First-principles data

HSE06 on r2SCAN+rVV10 geometries gives a free-standing (101) slab of polar orthorhombic (Pca21) HfO2 with 8 cation layers (polar axis c, in-plane lattice relaxed, with areas as cut, with 1 × (OH⁻ added on the positive face and H⁺ added on the negative face) per 36 Å² cell) (remark: not checked against measurements) a surface formation energy (mean of both faces, relative to the crystal and free H2O at 0 K) of 1.17 J m⁻², an energy measured from the monoclinic (P21/c) bulk and a reservoir of free H2O at 0 K of 403.9 meV per cation and an E_rel of the parent crystal (reference: bulk monoclinic P21/c) of 72.4 meV per cation.

LDA on r2SCAN+rVV10 geometries gives a free-standing (10-11) film of 8 cation layers cut from hexagonal (P-3m1) La2O3 (Miller indices referred to a 3.9 × 3.9 × 6.1 Å cell, clean surface) (remark: not checked against measurements) a surface formation energy (mean of both faces) of 1.32 J m⁻², an energy relative to the bulk hexagonal (P-3m1) phase of 281.5 meV per cation and an unsigned vacuum potential jump ΔV_vac between opposite faces of 0.01 eV.

one-shot HSE06 on r2SCAN+rVV10 orbitals and geometries predicts that a free-standing (010) slab of polar orthorhombic (Pca21) Hf0.5Zr0.5O2 with 6 cation layers (Ps along c, interleaved Hf and Zr atomic layers, double-sided HF adsorption, 2 per side per 27 Å² cell) (remark: not checked against measurements) has a surface formation energy (mean of both faces, relative to the crystal and free HF at 0 K) of -0.83 J m⁻², an energy measured from the monoclinic (P21/c) bulk and a reservoir of free HF at 0 K of -164.4 meV per cation, an E_rel of the parent crystal (reference: bulk monoclinic P21/c) of 66.1 meV per cation and an integral adsorption energy per HF, starting from the uncovered film (negative for exothermic uptake) of -2.211 eV.

one-shot HSE06 on r2SCAN+rVV10 orbitals and geometries gives a free-standing (011) slab of polar orthorhombic (Pca21) ZrO2 with 8 cation layers (polarization along c, 1 F⁻ adsorbed on the positive surface and 1 H⁺ on the negative surface per 38 Å² cell) (remark: not checked against measurements) a surface formation energy (mean of both faces, relative to the crystal and free HF at 0 K) of 0.92 J m⁻², an energy measured from the monoclinic (P21/c) bulk and a reservoir of free HF at 0 K of 334.0 meV per cation and an E_rel of the parent crystal (reference: bulk monoclinic P21/c) of 62.4 meV per cation.

PBEsol in Quantum ESPRESSO on r2SCAN+rVV10 geometries gives an unsupported (10-10) nanosheet of 3 cation layers taken from the wurtzite polymorph of AlN (P6_3mc) (bare surfaces) (remark: not checked against measurements; it may have no barrier to the lower form; only metastable) a surface formation energy (mean of both faces) of 2.37 J m⁻².

LDA on rescaled PBEsol geometries predicts that hexagonal ruthenium metal (6-1-50) (#194) (vicinal surface without reconstruction, (10-10) terraces ending in two closely spaced planes, edge termination ranked second in stability by PBEsol, whose most undercoordinated atom is 5-coordinate Ru) (remark: not checked against measurements) has a surface formation energy of 3.83 J m⁻².

r2SCAN+rVV10 predicts that a (100)-cut slab of alpha-PbO2-type SnO2 (Pbcn) with 10 cationic layers and vacuum on both sides (Miller indices referred to a 4.7 × 5.7 × 5.2 Å cell, clean surface) (remark: not checked against measurements) has a surface formation energy (mean of both faces) of 2.15 J m⁻², an energy difference ΔE relative to the bulk tetragonal rutile (P42/mnm) phase of 443.0 meV per cation, a ΔE_bulk of the parent crystal vs. rutile (P42/mnm) of 41.3 meV per cation and an unsigned vacuum potential jump ΔV_vac between opposite faces of 0.00 eV.

optB88-vdW//rev-vdW-DF2 gives orthorhombic Rh2Si (1 1 1) (#62) (outer planes as cut: Rh/Rh/Rh/Rh at depths of 0.0/0.1/0.3/0.5 Å, axes: 5.5 × 3.9 × 7.4 Å) (remark: not checked against measurements) a surface formation energy (at mid-range chemical potentials) of 2.30 J m⁻².

LDA on r2SCAN+rVV10 geometries predicts that a free-standing (100) film of 5 cation layers cut from cubic (fluorite, Fm-3m) CeO2 (bare) (remark: not checked against measurements) has a surface formation energy (mean of both faces) of 1.90 J m⁻², an energy relative to the bulk cubic (fluorite, Fm-3m) phase of 699.7 meV per cation and an unsigned vacuum potential jump ΔV_vac between opposite faces of 0.01 eV.

LDA on rescaled PBEsol geometries predicts that the (4 4 -1) surface of RuAl (Pm-3m) (unreconstructed, vicinal to (110), second lowest-energy edge termination in PBEsol at midway chemical potentials, whose least coordinated atom is Ru with 7 neighbours, with 0.5 fewer Al atoms per period than the crystal and its terraces would have) (remark: not checked against measurements) has a surface formation energy (chemical potentials midway between the pure elements' limits) of 3.12 J m⁻².

r2SCAN on r2SCAN+rVV10 geometries predicts that an unsupported (10-10) slab of corundum-type α-Al2O3 (space group R-3c) containing 12 cation layers (2 O removed from each face of the 62 Å² slab cell with 2 F added for each one, indexed using cell edges of 4.8, 4.8 and 13.0 Å) (remark: not checked against measurements) has a surface formation energy (mean of both faces, relative to the crystal and free HF and H2O at 0 K) of 1.00 J m⁻², an energy relative to the bulk α (corundum, R-3c) phase and free HF and H2O at 0 K of 160.1 meV per cation, a ΔE per O → 2 F exchange vs. the bare slab (HF in, H2O out, negative if favorable) of -2.691 eV and an unsigned vacuum potential jump ΔV_vac between opposite faces of 0.72 eV.

PBEsol on r2SCAN+rVV10 geometries gives a freestanding anatase-phase (I41/amd) TiO2 nanosheet with (001) faces and 6 cation layers (2×2 lateral supercell (A = 57 Å²), top and bottom surfaces each carrying 1 NH3) (remark: not checked against measurements) a surface formation energy (mean of both faces, relative to the crystal and free NH3 at 0 K) of 0.76 J m⁻² and an integral adsorption energy per NH3, starting from the uncovered film (negative for exothermic uptake) of -1.205 eV.

RPBE//rev-vdW-DF2 predicts that hexagonal tantalum disilicide (11-21) (#181) (outer planes as cut: Si/TaSi/TaSi2/TaSi at depths of 0.0/0.1/0.4/0.8 Å) (remark: not checked against measurements) has a surface formation energy of 1.81 J m⁻².

PBEsol on r2SCAN+rVV10 geometries gives free-standing rs-MgO(110) (bulk space group Fm-3m, thickness of 10 cation layers) (2×2 lateral supercell (A = 50 Å²), top and bottom surfaces each carrying 1 NH3) (remark: not checked against measurements) a surface formation energy (mean of both faces, relative to the crystal and free NH3 at 0 K) of 1.79 J m⁻², an energy relative to the bulk rock salt (Fm-3m) phase and free NH3 at 0 K of 277.4 meV per cation and an integral adsorption energy per NH3, starting from the uncovered film (negative for exothermic uptake) of -1.771 eV.

LDA on r2SCAN+rVV10 geometries predicts that a free-standing (-201) film of 6 cation layers cut from β (C2/m) Ga2O3 (indexed on a 12.2 × 3.0 × 5.8 Å cell, bare) (remark: not checked against measurements) has a surface formation energy (mean of both faces) of 1.07 J m⁻², an energy relative to the bulk β (C2/m) phase of 250.7 meV per cation and an unsigned vacuum potential jump ΔV_vac between opposite faces of 0.00 eV.